A surface O atom (bonded to N of the adsorbate; 1.7 Å above the adsorbate-free surface's top heavy atom) beside reacted NF3 (split into NO (with O from the slab, on O) and 3 × F (on In)) on adsorbate-free In2O3(111) in the bixbyite structure (θ = 0.56 nm⁻²) was studied in r2SCAN+rVV10 (remark: other products may be lower), where its d(O–N_ads) equals 1.17 Å.